Simulation summary

crystal	space group	system	theory	remark	¹³C isotropic hyperfine parameter a<sub>iso</sub> [MHz]	¹³C anisotropic hyperfine parameter b (A∥ = a + 2b) [MHz]
4H-SiC	P63mc	interstitial N, 4H polytype, charge 0, spin 1/2, about Cs symmetry, nucleus: C with 1 N at 1.37 Å and 2 Si at 1.79 Å, with the most spin	r²SCAN on HSE06 geometries	in a test radical the isotropic part was over 25% off the all-electron value	114	66.7